formula & space group & theory & net spin moment [μB/atom] \\
\hline
In3N & P63/mcm & r2SCAN & 0.00 \\
Ga3Co2 & P-4c2, #116 & r2SCAN & 0.00 \\
Ti2B2N & R-3m, #166 & r2SCAN & 0.00 \\
Fe2Co3Ba3O12 & Ia-3d, #230 & r2SCAN+U & 0.25 \\
SnSr3 & P63/m, #176 & r2SCAN & 0.00 \\
WCrO3 & R-3, #148 & r2SCAN+U & 0.00 \\
barium carbide & Cmcm, #63 & r2SCAN & 0.00 \\
Mn2GeTaSe6 & P-1, #2 & r2SCAN+rVV10 & 0.00 \\